Calculated properties

Task: estimate the GGA-PBEsol result for rhombohedral Al2PtEu in R3m.
Answer: ν (Hill average) 0.270, longitudinal sound speed in the polycrystalline material 4.016 km s⁻¹, polycrystalline transverse sound velocity 2.253 km s⁻¹ and Debye characteristic temperature from elastic data 268.4 K

Task: estimate the HSE result for cubic InCr4Mo in F-43m.
Answer: ν (Hill average) 0.313, longitudinal sound speed in the polycrystalline material 6.577 km s⁻¹, polycrystalline transverse sound velocity 3.430 km s⁻¹ and Debye characteristic temperature from elastic data 483.9 K

Q: What does rVV10 give for cubic PbRhTiLi in F-43m?
A: The ν (Hill average) is 0.349, the longitudinal sound speed in the polycrystalline material is 4.209 km s⁻¹, the polycrystalline transverse sound velocity is 2.029 km s⁻¹ and the Debye characteristic temperature from elastic data is 265.6 K.

Q: What does r²SCAN give for cubic Cu4PtU in F-43m?
A: The ν (Hill average) is 0.327, the longitudinal sound speed in the polycrystalline material is 4.505 km s⁻¹, the polycrystalline transverse sound velocity is 2.283 km s⁻¹ and the Debye characteristic temperature from elastic data is 315.4 K.

Q: What does r²SCAN give for tetragonal Pb3AsClBr2 in P4/mmm?
A: The ν (Hill average) is 0.298, the longitudinal sound speed in the polycrystalline material is 3.072 km s⁻¹, the polycrystalline transverse sound velocity is 1.648 km s⁻¹ and the Debye characteristic temperature from elastic data is 171.3 K.

Task: estimate the GGA-PBEsol result for hexagonal Au2V in P6/mmm (keeping the NbAu2 lattice).
Answer: ν (Hill average) 0.381, longitudinal sound speed in the polycrystalline material 3.638 km s⁻¹, polycrystalline transverse sound velocity 1.593 km s⁻¹ and Debye characteristic temperature from elastic data 208.3 K

Task: estimate the r²SCAN result for MoIrCu4 in F-43m.
Answer: ν (Hill average) 0.325, longitudinal sound speed in the polycrystalline material 5.420 km s⁻¹, polycrystalline transverse sound velocity 2.762 km s⁻¹ and Debye characteristic temperature from elastic data 399.0 K

Q: What does GGA-PBEsol give for rock-salt InN (keeping the HfN lattice) (remark: doubtful: two programs disagree under PBEsol)?
A: The ν (Hill average) is 0.288 and the longitudinal sound speed in the polycrystalline material is 7.078 km s⁻¹.

Task: estimate the DFT-LDA result for cubic CuIr3N in Pm-3m.
Answer: ν (Hill average) 0.361, longitudinal sound speed in the polycrystalline material 5.017 km s⁻¹, polycrystalline transverse sound velocity 2.339 km s⁻¹ and Debye characteristic temperature from elastic data 337.5 K

Task: estimate the r²SCAN result for NbCo4Pt in F-43m (remark: doubtful).
Answer: ν (Hill average) 0.337, longitudinal sound speed in the polycrystalline material 5.374 km s⁻¹, polycrystalline transverse sound velocity 2.666 km s⁻¹ and Debye characteristic temperature from elastic data 383.0 K

Task: estimate the r²SCAN result for FeIn3 in P42/mnm.
Answer: ν (Hill average) 0.256, longitudinal sound speed in the polycrystalline material 4.378 km s⁻¹, polycrystalline transverse sound velocity 2.506 km s⁻¹ and Debye characteristic temperature from elastic data 301.4 K

Task: estimate the GGA-PBEsol result for VPt3 in P63/mmc.
Answer: ν (Hill average) 0.355, longitudinal sound speed in the polycrystalline material 4.643 km s⁻¹, polycrystalline transverse sound velocity 2.201 km s⁻¹ and Debye characteristic temperature from elastic data 302.9 K

Q: What does GGA-PBEsol give for cubic Ni6LuSe8 in Fm-3m?
A: The ν (Hill average) is 0.473, the longitudinal sound speed in the polycrystalline material is 3.864 km s⁻¹, the polycrystalline transverse sound velocity is 0.871 km s⁻¹ and the Debye characteristic temperature from elastic data is 103.9 K.

Q: What does rVV10 give for orthorhombic CTe2 in Cmce (at a pressure of 4 GPa) (remark: doubtful)?
A: The ν (Hill average) is 0.279.

Task: estimate the HSE result for Ni3Fe in P63/mmc.
Answer: ν (Hill average) 0.394, longitudinal sound speed in the polycrystalline material 5.085 km s⁻¹, polycrystalline transverse sound velocity 2.126 km s⁻¹ and Debye characteristic temperature from elastic data 319.8 K
When Ni3Fe (phase not stated) is measured, the Debye temperature is 400 K (calorimetric, approximate value, specific heat).

Task: estimate the r²SCAN result for cubic Ga2Rh in Fm-3m (keeping the RhSn2 lattice) (remark: doubtful).
Answer: ν (Hill average) 0.157

Q: What does DFT-LDA give for cubic Ar in Fm-3m (at a pressure of 4 GPa)?
A: The ν (Hill average) is 0.326.
Experimentally, Ar (solid, Fm-3m) at ambient pressure has a Poisson's ratio of 0.261 (76.8 K, Hill average of single-crystal elastic constants).

Task: estimate the GGA-PBEsol result for double perovskite WCdBa2O6.
Answer: ν (Hill average) 0.313, longitudinal sound speed in the polycrystalline material 5.243 km s⁻¹, polycrystalline transverse sound velocity 2.734 km s⁻¹ and Debye characteristic temperature from elastic data 373.7 K

Task: estimate the GGA-PBEsol result for cubic TlBaO3 in Pm-3m.
Answer: ν (Hill average) 0.290, longitudinal sound speed in the polycrystalline material 4.609 km s⁻¹, polycrystalline transverse sound velocity 2.506 km s⁻¹ and Debye characteristic temperature from elastic data 332.9 K

Task: estimate the GGA-PBEsol result for cubic Sc6Mg2N in Fm-3m.
Answer: ν (Hill average) 0.236, longitudinal sound speed in the polycrystalline material 6.368 km s⁻¹, polycrystalline transverse sound velocity 3.743 km s⁻¹ and Debye characteristic temperature from elastic data 450.7 K

Task: estimate the GGA-PBEsol result for cubic Ni3SnS4 in P-43m.
Answer: ν (Hill average) 0.294, longitudinal sound speed in the polycrystalline material 4.307 km s⁻¹, polycrystalline transverse sound velocity 2.324 km s⁻¹ and Debye characteristic temperature from elastic data 304.0 K

Task: estimate the HSE result for Al3Ga in Pm-3m.
Answer: ν (Hill average) 0.427, longitudinal sound speed in the polycrystalline material 4.832 km s⁻¹, polycrystalline transverse sound velocity 1.723 km s⁻¹ and Debye characteristic temperature from elastic data 228.6 K

Q: What does N12 give for cubic TaZrK2S6 in Fm-3m?
A: The ν (Hill average) is 0.285, the longitudinal sound speed in the polycrystalline material is 5.798 km s⁻¹, the polycrystalline transverse sound velocity is 3.178 km s⁻¹ and the Debye characteristic temperature from elastic data is 369.6 K.

Q: What does HSE give for cubic TaZrSr2O6 in Fm-3m?
A: The ν (Hill average) is 0.301, the longitudinal sound speed in the polycrystalline material is 6.672 km s⁻¹, the polycrystalline transverse sound velocity is 3.562 km s⁻¹ and the Debye characteristic temperature from elastic data is 496.4 K.